DFT results

formula  system  functional  remark  result
α-cristobalite SiO2(101) with 4.9 single silanols per nm²  etch step (*O)2SiF2 + NH3(g) → (*O)SiF2(NH2) + *OH (NH3 breaking the Si-O back bond; once the site has reacted with 1 HF), 1.63 nm² cell  r2SCAN+rVV10  this method missed its lab check on barriers  activation barrier relative to the adsorbed reactants 1.44 eV; transition-state energy minus the sum of the isolated reactant energies 0.73 eV; Ea (reverse) 0.51 eV
otherwise H-terminated Si(001)-(2×1)  reaction Ga(C2H5)2* → GaH(C2H5)* + C2H4(g) (β-hydride elimination; the group's β H atom goes to the Ga atom that bore the alkyl) at the two atoms of one dimer (Si-Ga(C2H5)2 and Si-H), simulation cell of area 2.36 nm²  HSE06-D3(BJ)//r2SCAN+rVV10  not checked against measurements; the products lie above the transition state; the saddle covers only part of the step  activation barrier (from the start of the path) 1.49 eV; overall barrier height including desorption, max(Ej − Ei) over all states i and later states j 1.60 eV